Simulation summary

amorphous Al2O3 surface bearing 7.2 OH groups per nm², tricarbonyl(cycloheptatriene)molybdenum adsorbed on a full inhibitor layer of (dimethylamino)trimethylsilane (bound by SiMe3(NMe2) + H* → SiC3H9* + C2H7N; 2.7 per nm²), cell footprint 1.11 nm², gas pressure set to 10 Pa by transition-state theory on optB88-vdW//r²SCAN+rVV10 (remark: not checked against measurements; one patch of a glass that a learned potential made; the slab has a lower form; with estimated vibrations) → log10 of the equilibrium fractional coverage by the intact molecule, ignoring reactions (250 °C) -5.1
Pca2_1 HfO2 (100) slab in vacuum (6 cation layers), polar axis [001], replacements of 3 O by 2 N, 1 per side per 25 Å² cell by r²SCAN+rVV10 (remark: not checked against measurements) → change from the bulk in the spacing between cation layers 1 and 2 (counted from the surface, mean of both faces) -7.0 %, change from the bulk in the spacing between cation layers 2 and 3 (counted from the surface, mean of both faces) -0.8 %, change from the bulk in the spacing between cation layers 3 and 4 (counted from the surface, mean of both faces) -0.1 %
α-quartz SiO2 (P3221, trigonal), nitrogen–copper defect pair (N_O–Cu_i), charge +2, spin 1, about C1 symmetry, nucleus: O with 2 Si at 1.63 to 1.67 Å, 3.46 Å from the atom with the most spin by r²SCAN on HSE06 geometries (remark: in a test radical the isotropic part was over 25% off the all-electron value) → isotropic ¹⁷O hyperfine coupling a -10.6 MHz, axial ¹⁷O hyperfine coupling b (A∥ = a + 2b) -2.72 MHz
interstitial Rh in amorphous Ru50Ti50, largest-void insertion with ionic relaxation, mean of the per-site values by RPBE on r²SCAN geometries (remark: the same calculation in r2SCAN missed its lab check; a learned potential made the glass; single hops understate the barrier to diffusion) → barrier of the easiest single hop 1.17 eV
gas-phase dissociative ionization e⁻ + BMe2(OAc) → BMe2⁺ + OAc + 2 e⁻ by B2GP-PLYP-D3(BJ)//ωB97X-D3(BJ) (remark: not checked against measurements) → thermochemical threshold energy at 0 K 11.60 eV
Ag (Fm-3m, cubic), free-standing [111] nanowire (d = 0.47 nm), 7-atom repeat unit, axial transport at 300 K by RPBE on rescaled r²SCAN geometries (remark: not checked against measurements; very sensitive to the Fermi level; run without spin, though it may be magnetic) → ballistic conductance 1.91 G₀, ballistic conductance per cross-sectional area 0.829 ×10¹⁵ S/m², ratio to the bulk's ballistic conductance per area 1.00, ratio to the bulk's conductivity (at the same constant relaxation time) 0.183
clean β-Si3N4(0001) slab, Cl atom (in ClH2Si; bonded to Si, and to Si of the surface) of reacted SiH2Cl2 (split into ClH2Si (on N and Si) and Cl (on Si)), adsorbate coverage of 0.67 per nm² by PBEsol ΔSCF on r²SCAN+rVV10 geometries (remark: not checked against measurements; the surface is metastable, as it has a lower form; other products may be lower) → core-level Cl 2p3/2 binding-energy shift (relative to Cl bonded to Si in gaseous SiH2Cl2) 0.02 eV
Ta at the Σ13 (31-40)[0001] symmetric tilt grain boundary in hcp Ru, areal solute density 1/0.83 nm⁻² by PBEsol (remark: only its sign in r2SCAN was checked against measurements) → Rice-Wang change in the work of separation per solute atom (negative if embrittling) (solute at its most stable site on either fracture surface) 0.46 eV
amorphous InGaZnO4 of low density (5.24 g/cm³), Zn atom (bonded to 4 O; 3.60 Å from the defect) at an O vacancy holding one H (charge -1; as H on metal; the missing O was bonded to 2 Ga and 1 Zn; nearest metals Ga at 1.8 Å, Zn at 2.0 Å, Ga at 2.8 Å, Zn at 3.1 Å and Zn at 3.6 Å) by r2SCAN (remark: such values missed their lab check; a learned potential made the glass; it may ionize in a larger cell; metals trap two of the electrons, and in HSE06 such forms are almost never as stable as charge +1) → quadrupole coupling C_Q of ⁶⁷Zn 19.8 MHz, field-gradient asymmetry η 0.39
Al–CH3CH(CH2)CH3 bond scission in Al(CH3CH(CH2)CH3)2F* yielding Al(CH3CH(CH2)CH3)F* and CH3CH(CH2)CH3* on the Al/Ni-terminated NiAl(110) slab by harmonic transition-state theory on RPBE//rev-vdW-DF2 → log10 of the forward rate constant in s⁻¹ (200 °C) 9.4, log10 of the forward rate constant in s⁻¹ (300 °C) 9.9, log10 of the forward rate constant in s⁻¹ (400 °C) 10.3, log10 of the backward rate constant in s⁻¹ (300 °C, per site at unit coverages) 10.1, log10 of the reaction probability per collision from the gas (300 °C) -7.6
HfAl2O5 in the amorphous state, one He atom, bottleneck of one cell, ring = 2 Al + 3 Hf + 5 O, d(bottleneck center–nearest atom) = 1.63 Å in the unperturbed host, guest–host d_min = 1.99 Å for He···O by rev-vdW-DF2 on r²SCAN+rVV10 geometries (remark: not checked against measurements; a learned potential made the glass) → barrier to permeation (highest point of the easiest path through the glass, relative to the free gas) 1.70 eV, barrier to diffusion (highest point of the easiest path through the glass, relative to the lowest site) 1.37 eV
the gas-phase dissociative ionization e⁻ + ZnEt2(AsH3) → ZnEt(AsH3) + C2H5⁺ + 2 e⁻ by ωB97M-V//ωB97X-D3(BJ) (remark: not checked against measurements) → thermochemical threshold energy at 0 K 10.86 eV
clean copper (111) surface, tetrakis(dimethylamido)hafnium adsorbed on a full inhibitor layer of HCOOH (bound by HCOOH → CHO2* + ½ H2; 6.7 per nm²), less one molecule per cell,, cell footprint 1.48 nm² by transition-state theory on rev-vdW-DF2//r²SCAN+rVV10 (remark: not checked against measurements; the inhibitors move aside, over an unknown barrier; with estimated vibrations) → Arrhenius activation energy of molecular desorption (250 °C) 1.25 eV, log10 of the rate constant of molecular desorption in s⁻¹ (150 °C) 7.4, log10 of the rate constant of molecular desorption in s⁻¹ (250 °C) 10.3, log10 of the rate constant of molecular desorption in s⁻¹ (350 °C) 12.2
oxygen-vacancy–fluorine complex near the interface of an amorphous HfO2 film on amorphous InGaZnO4, at a depth of 1.0 Å in amorphous InGaZnO4 from interface 1 by HISS (remark: one site in one model; not checked against measurements) → binding energy (positive if bound) relative to a free F atom (charge 0 before and after) 4.34 eV
zinc-blende AlAs, tungsten incorporated on the aluminum sublattice (W_Al), defect charge +1, spin moment 2 μ_B, concentration 1·10²⁰ cm⁻³, neglecting scattering by free electrons and holes by PBEsol (partly with r²SCAN force constants) + T-matrix and Boltzmann transport (remark: the same calculation in r2SCAN missed its lab check on dopants that give free carriers; leaves out scattering by the defect's spin or reorientation) → mean phonon-defect scattering rate from the mass change alone (0.5 THz) 0.098 ns⁻¹, mean phonon-defect scattering rate from the mass change alone (1 THz) 2.8 ns⁻¹, mean phonon-defect scattering rate from the mass change alone (1.5 THz) 66 ns⁻¹, mean phonon-defect scattering rate from the mass change alone (2 THz) 110 ns⁻¹, mean phonon-defect scattering rate from the mass change alone (3 THz) 34 ns⁻¹, mean phonon-defect scattering rate from the mass change alone (4 THz) 32 ns⁻¹
a-InGaZnO (In:Ga:Zn = 1:1:4), Zn atom (bonded to 4 O; 3.56 Å from the defect) at an O vacancy holding one H (charge -1; as H on metal; the missing O was bonded to 1 Ga and 2 Zn; nearest metals Zn at 1.6 Å, Zn at 1.7 Å, Zn at 2.1 Å, Zn at 2.2 Å and Zn at 3.3 Å) by r2SCAN (remark: such values missed their lab check; a learned potential made the glass; it may ionize in a larger cell; metals trap two of the electrons, and in HSE06 such forms are almost never as stable as charge +1; includes a lasting rearrangement of the glass) → quadrupole coupling C_Q of ⁶⁷Zn 13.9 MHz, field-gradient asymmetry η 0.73